With DFT-r2SCAN, we obtain for NbCoPd in Cmcm a shear modulus of 68.1 GPa, a Young's modulus of 183 GPa, a Poisson ratio of 0.34, a density of 9.91 g/cm³, a hydrostatic bulk modulus of 189 GPa and a universal anisotropy index of 1.8.

With DFT-r2SCAN, we obtain for alpha-bismuth octaborate a shear modulus of 21.3 GPa, a Young's modulus of 51.3 GPa, a Poisson ratio of 0.20, a density of 4.10 g/cm³, a hydrostatic bulk modulus of 16.0 GPa and a universal anisotropy index of 13.

With DFT-r2SCAN, we obtain for CuAl in Cm a shear modulus of 59.8 GPa, a Young's modulus of 156 GPa, a Poisson ratio of 0.30, a density of 5.73 g/cm³, a hydrostatic bulk modulus of 129 GPa and a universal anisotropy index of 0.29. As measured, CuAl (body-centred orthorhombic) has a Young's modulus of 138 GPa. As measured, CuAl (body-centered orthorhombic) has a density of 5.13 g/cm³.

With r2SCAN+rVV10, we obtain for La8IrAs3Te4 in R-3m a shear modulus of 32.9 GPa, a Young's modulus of 83.7 GPa, a Poisson ratio of 0.27, a density of 6.73 g/cm³, a hydrostatic bulk modulus of 60.7 GPa and a universal anisotropy index of 1.1.

With DFT-r2SCAN, we obtain for Zr4GaGe7 in I-4m2 a shear modulus of 82.5 GPa, a Young's modulus of 201 GPa, a Poisson ratio of 0.22, a density of 7.20 g/cm³, a hydrostatic bulk modulus of 116 GPa and a universal anisotropy index of 0.21.

With DFT-r2SCAN, we obtain for La2NTeF in I-4m2 a shear modulus of 31.7 GPa, a Young's modulus of 82.3 GPa, a Poisson ratio of 0.30, a density of 6.37 g/cm³, a hydrostatic bulk modulus of 66.7 GPa and a universal anisotropy index of 1.2.

Calculations on Sr2Mg6Zn3 in P-62m with DFT-r2SCAN yield a shear modulus of 8.0 GPa, a Young's modulus of 22.3 GPa, a Poisson ratio of 0.39, a density of 3.04 g/cm³, a hydrostatic bulk modulus of 34.1 GPa and a universal anisotropy index of 6.0.

With DFT-r2SCAN, we obtain for TbNi4Au in F-43m a shear modulus of 70.6 GPa, a Young's modulus of 185 GPa, a Poisson ratio of 0.31, a density of 11.8 g/cm³, a hydrostatic bulk modulus of 161 GPa and a universal anisotropy index of 0.04.

Calculations on Ag2ZnGeS4 in Pmn21 with DFT-r2SCAN yield a shear modulus of 19.9 GPa, a Young's modulus of 54.1 GPa, a Poisson ratio of 0.36, a density of 4.66 g/cm³, a hydrostatic bulk modulus of 63.6 GPa and a universal anisotropy index of 0.50. Experimentally, Ag2ZnGeS4 (tetragonal) has a density of 4.6799 g/cm³ (calculated from X-ray cell).

With r2SCAN+U, we obtain for CuMgMn3O8 in Cm a shear modulus of 55.7 GPa, a Young's modulus of 147 GPa, a Poisson ratio of 0.32, a density of 4.51 g/cm³, a hydrostatic bulk modulus of 133 GPa and a universal anisotropy index of 1.4.

With DFT-r2SCAN, we obtain for K3LiZn2H8 in P-3m1 a shear modulus of 15.2 GPa, a Young's modulus of 37.2 GPa, a Poisson ratio of 0.22, a density of 2.18 g/cm³, a hydrostatic bulk modulus of 22.3 GPa and a universal anisotropy index of 0.33.

Calculations on Sr4Al5 in P63/mmc with DFT-r2SCAN yield a shear modulus of 25.7 GPa, a Young's modulus of 62.5 GPa, a Poisson ratio of 0.22, a density of 3.12 g/cm³, a hydrostatic bulk modulus of 36.8 GPa and a universal anisotropy index of 0.10.

Calculations on Sc2NbZn6 in P6/mmm with DFT-r2SCAN yield a shear modulus of 71.1 GPa, a Young's modulus of 174 GPa, a Poisson ratio of 0.22, a density of 6.51 g/cm³, a hydrostatic bulk modulus of 104 GPa and a universal anisotropy index of 0.15.

With DFT-r2SCAN, we obtain for ScRhSi2 in Pnma a shear modulus of 93.3 GPa, a Young's modulus of 232 GPa, a Poisson ratio of 0.24, a density of 5.61 g/cm³, a hydrostatic bulk modulus of 150 GPa and a universal anisotropy index of 0.17. In the lab, it shows a density of 5.62 g/cm³ (ordered YZn3 type, from lattice constants, X-ray diffraction).

With DFT-r2SCAN, we obtain for Ta2P in Pnnm a shear modulus of 118 GPa, a Young's modulus of 304 GPa, a Poisson ratio of 0.28, a density of 13.8 g/cm³, a hydrostatic bulk modulus of 233 GPa and a universal anisotropy index of 0.22.

Calculations on BaV13O18 in P-1 with r2SCAN+U yield a shear modulus of 87.6 GPa, a Young's modulus of 222 GPa, a Poisson ratio of 0.27, a density of 5.25 g/cm³, a hydrostatic bulk modulus of 158 GPa and a universal anisotropy index of 0.41.